amorphous gallium zinc oxide with an atomic Ga:Zn ratio of 5:1, H atom (neighbours Ga at 1.59 Å (which has 4 O), Ga at 2.15 Å (3 O); nearest O at 2.46 and 2.61 Å) at an O vacancy holding one H (charge -1; as H on metal; the missing O was bonded to 3 Ga; nearest metals Ga at 1.5 Å, Ga at 1.7 Å, Ga at 1.9 Å, Ga at 3.3 Å and Ga at 3.5 Å) | r²SCAN (remark: such values missed their lab check, which had only other elements; a learned potential made the glass; metals trap two of the electrons, and in HSE06 such forms are almost never as stable as charge +1) | quadrupole coupling C_Q of ²H 0.066 MHz | field-gradient asymmetry η 0.13
C1 Mo1 (P-6m2) | r²SCAN | mean Bader charge of Mo 1.29 e | mean Bader charge of C -1.29 e
HfF4(100) plus one HfF4 unit, reaction Hf(CH3)2* + F* + Al(CH3)3(g) → Hf(CH3)3* + AlF(CH3)2(g) at the added Hf atom (originally bonded to 6 F), lateral cell area of 1.52 nm² | HSE06-D3(BJ)//r2SCAN+rVV10 (remark: not checked against measurements) | reaction energy of the ligand's uptake 0.17 eV
structurally rearranged OH-functionalized amorphous InGaZnO4 surface following OH-to-Br ligand exchange at 5.2 nm⁻², removal of one surface atom as GaBr3(g), lateral cell area of 1.16 nm² | RPBE//r2SCAN+rVV10 (remark: not checked against measurements; a rebuilt layer, which a real surface needn't reach; an upper bound; one patch of a glass that a learned potential made) | removal energy (at the easiest site found, with any ligands taken from the surface) 2.33 eV
pristine (100) surface of TiN, reaction BuCCH → C6H9* + H* (by C-H scission, on the surface's metal atoms; BuCCH = 1-hexyne), surface cell area 1.16 nm², p = 10 Pa | transition-state theory on rev-vdW-DF2//r2SCAN+rVV10 (remark: this method missed its lab check on sticking probabilities; assumes that the H is carried off) | log10 of the net rate per site in s⁻¹, ignoring competing reactions (150 °C) -3.3 | log10 of the net rate per site in s⁻¹, ignoring competing reactions (250 °C) -2.9 | log10 of the net rate per site in s⁻¹, ignoring competing reactions (350 °C) -2.5 | log10 of the net rate per site in s⁻¹, ignoring competing reactions (450 °C) -2.2
amorphous indium zinc oxide with an atomic In:Zn ratio of 1:3, O atom (bonded to 1 In and 3 Zn at 1.88 to 2.22 Å), quenched structure 1, no defects | r2SCAN with semicore states (remark: such values missed their lab check; a learned potential made the glass) | quadrupole coupling C_Q of ¹⁷O 2.88 MHz
hexagonal CdS, Ti substituting for Cd | G0W0 from r2SCAN + r2SCAN+rVV10 relaxation energies (remark: less sure for a partly filled d or f shell; not converged with the cell's size; not checked against measurements) | transition level above valence band (+2/+1) 1.37 eV
SiClI(ads) → SiI(ads) + Cl(ads) on Si-terminated PtSi(011) (axes b < a < c) | harmonic transition-state theory on RPBE//rev-vdW-DF2 | log10 of the forward rate constant in s⁻¹ (200 °C) 9.5 | log10 of the forward rate constant in s⁻¹ (300 °C) 10.0 | log10 of the forward rate constant in s⁻¹ (400 °C) 10.4 | log10 of the backward rate constant in s⁻¹ (300 °C, per site at unit coverages) 4.9
Rh(hfac)(CO)2 adsorbed on Rh(211), hfac: hexafluoroacetylacetonate | r2SCAN+rVV10//rev-vdW-DF2 (remark: the same calculation in rev-vdW-DF2 missed its lab check; the slab's lower magnetic state isn't used) | adsorption energy (negative if bound) -4.66 eV | formation energy (against Rh(s), CH4(g), H2O(g), HF(g) and H2(g)) 10.75 eV
single gas-phase pair of neutral Pd and Os atoms, lowest state found, impact parameter b = 0, vs. Ecm | scalar-relativistic MP2 (remark: not checked against measurements; lacks spin-orbit coupling, which matters here; less sure, as one determinant describes the pair poorly) | distance of closest approach (at 1 eV) 1.902 Å | distance of closest approach (at 3 eV) 1.816 Å | distance of closest approach (at 10 eV) 1.632 Å
reaction Cu(dmap)2* → Cu(dmap)* + dmap* on Al-terminated θ-CuAl2(001) precovered with 1.1 dmap per nm², 1.83 nm² cell, dmap: 1-dimethylamino-2-propoxide | rev-vdW-DF2 (remark: this method missed its lab check on clean surfaces' barriers; the surface itself rearranges) | activation barrier from the adsorbed reactant 0.20 eV | energy of the transition state relative to the gas-phase reactant -4.09 eV
single gas-phase pair of neutral V and Pb atoms, minimum-energy electronic state among those found | scalar-relativistic r2SCAN | highest occupied orbital energy (2.2 Å apart) -4.11 eV | highest occupied orbital energy (2.4 Å apart) -3.92 eV
gas-phase dissociation Ti(MeCp)I3 → TiI3 + MeCp | B2GP-PLYP-D3(BJ)//ωB97X-D3(BJ) (remark: not checked against measurements; the double hybrid and the other functionals disagree) | bond dissociation energy at 0 K 3.96 eV
dissociation of Al(acac)I2* into AlI2* and acac* on Al/Ir-terminated IrAl(110), acac: acetylacetonate | r2SCAN+rVV10//rev-vdW-DF2 (remark: the same calculation in rev-vdW-DF2 missed its lab check; the barrier may be far too high, as the path may not begin at the reactant's lowest pose; DFT didn't follow the whole path) | activation barrier from the adsorbed reactant 1.15 eV | energy of the transition state relative to the gas-phase reactant -1.72 eV
OH-terminated amorphous Al2O3 (7.2 OH nm⁻²), reaction [C6H6N]* + WCl5 → Cl* + [C6H6N]WCl4 at a full inhibitor layer of aniline (bound by aniline + OH* → C6H6N* + H2O; 4.5 per nm²), surface cell area 1.11 nm², p = 10 Pa | transition-state theory on optB88-vdW//r2SCAN+rVV10 (remark: not checked against measurements; one patch of a glass that a learned potential made; the slab has a lower form; the top may be a constrained point on the way into the layer; with estimated vibrations) | log10 of the net rate per site in s⁻¹, ignoring competing reactions (250 °C) -21.4 | log10 of the net rate per site in s⁻¹, ignoring competing reactions (400 °C) -16.9 | log10 of the net rate per site in s⁻¹, ignoring competing reactions (550 °C) -14.0
free-standing (001) slab of polar orthorhombic (Pca21) Hf0.5Zr0.5O2 with 6 cation layers, polar axis: c, cation order: alternating Hf/Zr planes, H2O uptake per face: 3 per 26 Å² cell, face labels: by as-cut polarization | PBEsol on r2SCAN+rVV10 geometries (remark: not checked against measurements; the film left that phase as it relaxed, and what it became depends on the search; some molecules are loosely bound and turn easily; sensitive to the arrangement of H) | vacuum level at the polarization's positive face minus that at its negative face 0.29 eV
AlF2I* → AlF2* + I* on Al/Ni-terminated NiAl(110) | harmonic transition-state theory on optB88-vdW//rev-vdW-DF2 (remark: the same calculation in rev-vdW-DF2 missed its lab check on barriers) | log10 of the backward rate constant in s⁻¹ (300 °C, per site at unit coverages) 10.7 | log10 of the reaction probability per collision from the gas (300 °C) 0.0
4H-SiC, Hg substituting for Si, h configuration on the Si sublattice, M(q = 0) = 2 μ_B, M(q = -1) = 1 μ_B | DD-r2SCAN (remark: such values missed their lab check) | emission width at 0 K (electron capture at charge 0) 0.32 eV | emission width at 0 K (hole capture at charge -1) 0.31 eV
a 5-atom Pt cluster on Pt(111), unreacted with the surface | GGA-PBEsol (remark: the same calculation in r2SCAN+rVV10 missed its lab check) | energy of the heaped or upright form less the flat-lying form 0.64 eV
bare Mo(110), ordered monolayer of the sulfonic acid C18H38O3S (R-SO3H → RSO3* + ½ H2, R = octadecyl), 4.09 molecules per nm², 2 per cell | r2SCAN+rVV10 on rev-vdW-DF2 geometries (remark: this kind of calculation missed its lab check; such changes were mostly too negative) | change in work function on coating -3.02 eV
alpha-quartz SiO2 (P3221), interstitial Cu, net spin 0 μB at charge +1 and 1 μB at charge 0 | HSE (remark: one charge is never the lowest (negative U); one vibration describes it poorly; such values missed their lab check) | Huang Rhys factor (charge +1, from the geometry of charge 0) 130 | effective phonon energy (charge +1, along the +1/0 configuration coordinate) 19 meV | effective phonon energy (charge 0, along the +1/0 configuration coordinate) 17 meV | emission width at 0 K (hole capture at charge 0) 0.63 eV
NEt3 adsorbed on hydroxylated monoclinic ZrO2(-111), with 4.5 bridging OH per nm², coverage 0.75 per nm², intact | r2SCAN+rVV10 | shortest bond from adsorbate N to surface Zr 2.81 Å | largest change in C-N bond length on adsorption 0.020 Å | largest change in C-H bond length on adsorption -0.016 Å | largest change in C-C bond length on adsorption -0.010 Å
gas-phase dissociative electron attachment e⁻ + IrMeF2 → IrF2 + CH3⁻ | ωB97M-V//ωB97X-D3(BJ) (remark: not checked against measurements) | thermochemical threshold energy at 0 K 2.30 eV
bixbyite In2O3 (Ia-3), interstitial Zn, charge +2 | GGA-PBEsol | distance from Zn to In (the 2nd to 4th nearest In) 2.67 Å | stretching force constant between Zn and In (the 2nd to 4th nearest In) 5.1 eV/Å²